SnB₂F₈ in I4̄ by r2SCAN meta-GGA -> quadrupole splitting of ¹¹⁹Sn 0.09 mm/s